Simulation summary

Calculations on magnesium uranium molybdenum oxide (Mg2UMoO6) [R3] with r²SCAN+U yield a formation energy of -2.90 eV per atom.

Calculations on chlorine trifluoride [Pnma] with r²SCAN+rVV10 yield a formation energy of -0.73 eV per atom.

With r²SCAN, we obtain for the Y-Au-Ga compound YAu3Ga2 [C2/m] a formation energy of -0.58 eV per atom.

Calculations on Ca6Pt5 [Immm] with r²SCAN yield a formation energy of -0.91 eV per atom.

Calculations on the La-Cu-Zn compound LaCu9Zn2 [I4_1/amd] with r²SCAN yield a formation energy of -0.11 eV per atom.

Calculations on Sc4Mo2Si3C3 [C2/c] with r²SCAN yield a formation energy of -0.66 eV per atom.

Calculations on CeTh3Bi4 [Cmmm] with r²SCAN+rVV10 yield a formation energy of -0.85 eV per atom.

Calculations on CuSnBr3 [C2/m] with r²SCAN+rVV10 yield a formation energy of -0.59 eV per atom.